crystal & symmetry & functional & result \\
\hline
hexagonal HfWN₂ & P-6m2, hexagonal & SevenNet-0 (machine-learned potential) & shear modulus (VRH average) 113.5 GPa; Young's modulus E in the Hill approximation 315.4 GPa; elastic tensor component C11 628.4 GPa; elastic tensor component C12 372.4 GPa; elastic tensor component C13 352.3 GPa; elastic tensor component C33 933.3 GPa \\
rhombohedral Zn₆PAs₃ & R-3m, rhombohedral & PET-OMAD-S (machine-learned potential) & shear modulus (VRH average) 19.71 GPa; Young's modulus E in the Hill approximation 54.17 GPa; elastic tensor component C11 98.80 GPa; elastic tensor component C12 61.39 GPa; elastic tensor component C13 52.63 GPa; elastic tensor component C33 114.5 GPa \\
Cd7S3Se2Te2 & Imm2 & Stillinger-Weber (force field) & shear modulus (VRH average) 30.06 GPa; Young's modulus E in the Hill approximation 75.73 GPa; Poisson's ratio from the Hill-averaged bulk and shear moduli 0.260; aggregate compressional wave velocity VP 4.111 km s⁻¹; shear sound speed (polycrystalline) 2.342 km s⁻¹; Debye temperature ΘD from the average sound velocity 255.0 K \\
rhombohedral InAlNSb & R3m, rhombohedral & PET-OMat-S (machine-learned potential) & shear modulus (VRH average) 22.60 GPa; Young's modulus E in the Hill approximation 60.51 GPa; elastic tensor component C11 90.23 GPa; elastic tensor component C12 52.53 GPa; elastic tensor component C13 36.90 GPa; elastic tensor component C33 131.9 GPa \\